Simulation summary

β-Si₃N₄(0001) terminated with 6.0 NH₂ and 6.0 NH groups per nm², reaction N-SiH(NMe2)2* + N → N-SiH(NMe2)(NMeCH2)* + NH (hydrogen abstraction by a radical; following N-H* + SiH(NMe2)3 → N-SiH(NMe2)2* + HNMe2; the grafted Si is bonded to one NH of the surface), computational cell spanning 1.50 nm^2 | transition-state theory on rev-vdW-DF2//r2SCAN+rVV10 (remark: not checked against measurements; the products lie above the transition state) | log10 of the rate of crossing the barrier in s⁻¹ (from the gas at 1 Torr, per free site, 100 °C): 4.5 | log10 of the rate of crossing the barrier in s⁻¹ (from the gas at 1 Torr, per free site, 200 °C): 4.6 | log10 of the rate of crossing the barrier in s⁻¹ (from the gas at 1 Torr, per free site, 300 °C): 4.6 | log10 of the rate of crossing the barrier in s⁻¹ (from the gas at 1 Torr, per free site, 400 °C): 4.7 | log10 of the rate constant of crossing the barrier in s⁻¹ (from the adsorbed state, 100 °C): 9.5 | log10 of the rate constant of crossing the barrier in s⁻¹ (from the adsorbed state, 200 °C): 10.3
clean amorphous Al₂O₃ surface, ligand transfer O* + CF4 → O-CF3* + F*, which hands F to a top Al atom (originally bonded to 3 O), in-plane supercell area: 1.11 nm2 | transition-state theory on rev-vdW-DF2//r2SCAN+rVV10 (remark: not checked against measurements; one patch of a glass that a learned potential made) | log10 of the rate of crossing the barrier in s⁻¹ (from the gas at 1 Torr, per free site, 150 °C): -11.8 | log10 of the rate of crossing the barrier in s⁻¹ (from the gas at 1 Torr, per free site, 250 °C): -9.1 | log10 of the rate of crossing the barrier in s⁻¹ (from the gas at 1 Torr, per free site, 350 °C): -7.2 | log10 of the rate constant of crossing the barrier in s⁻¹ (from the adsorbed state, 150 °C): -3.3 | log10 of the rate constant of crossing the barrier in s⁻¹ (from the adsorbed state, 250 °C): -0.4 | log10 of the rate constant of crossing the barrier in s⁻¹ (from the adsorbed state, 350 °C): 1.6
Si(100)-2×1 slab with the dangling bond of every dimer atom saturated by one H, reaction Si-H* + SiH3(NMe2) → Si-SiH3* + HNMe2 (ligand exchange on a hydrogen-ended surface), computational cell spanning 1.18 nm^2 | transition-state theory on r2SCAN+rVV10 (remark: not checked against measurements) | log10 of the rate of crossing the barrier in s⁻¹ (from the gas at 1 Torr, per free site, 100 °C): -9.1 | log10 of the rate of crossing the barrier in s⁻¹ (from the gas at 1 Torr, per free site, 200 °C): -7.1 | log10 of the rate of crossing the barrier in s⁻¹ (from the gas at 1 Torr, per free site, 300 °C): -5.7 | log10 of the rate of crossing the barrier in s⁻¹ (from the gas at 1 Torr, per free site, 400 °C): -4.8 | log10 of the rate constant of crossing the barrier in s⁻¹ (from the adsorbed state, 100 °C): -2.0 | log10 of the rate constant of crossing the barrier in s⁻¹ (from the adsorbed state, 200 °C): 0.9
H-Ge(100) surface (2×1, 1 H on each dimer atom), etch step (*Ge)2(*GeH)Ge• + CF4(g) → (*Ge)2(*GeH)GeF + CF3(g) (the dangling bond taking F from CF4), lateral cell size: 1.28 nm² | transition-state theory on HSE06-D3(BJ)//r2SCAN+rVV10 (remark: this method missed its lab check on barriers; semilocal DFT tends to lower or remove radicals' barriers) | log10 of the rate of crossing the barrier in s⁻¹ (from the gas at 1 Torr, per free site, 25 °C): -23.9 | log10 of the rate of crossing the barrier in s⁻¹ (from the gas at 1 Torr, per free site, 250 °C): -12.1 | log10 of the rate of crossing the barrier in s⁻¹ (from the gas at 1 Torr, per free site, 600 °C): -5.5 | log10 of the rate constant of crossing the barrier in s⁻¹ (from the adsorbed state, 25 °C): -16.1 | log10 of the rate constant of crossing the barrier in s⁻¹ (from the adsorbed state, 250 °C): -3.5